Simulation summary

| crystal | system | functional | remark | EB(Cu 2p3/2) (EF = 0, calibrated to one experimental line) [eV] | copper 2p3/2 core-electron binding energy shift (ΔCEBE) from the same level in the substrate [eV] | initial-state contribution to the substrate-referenced copper 2p3/2 binding-energy shift [eV] | final-state component of the Cu 2p3/2 CLS (referenced to the substrate line) [eV] |
|---|---|---|---|---|---|---|---|
| pristine Cu(111) | surface Cu atom (bonded to 9 Cu, and to Cl of the adsorbate; level with the adsorbate-free surface's top heavy atom; one of 4 alike) beside intact adsorbed WCl5, surface coverage 1.14 nm⁻² | r2SCAN ΔSCF on r2SCAN+rVV10 geometries | its lab check passed, but had no case like this; may be in another magnetic state | 931.91 | -0.90 | -0.28 | -0.62 |